Computed values

| Crystal | Space group | Functional | Mean density of states in a window of roughly ±0.2 eV centred on EF [states/eV per atom] | Mean Fermi velocity ⟨vF⟩ [10⁵ m/s] |
|---|---|---|---|---|
| In1 S2 | No. 164 | HSE06 | 0.534 | 5.931 |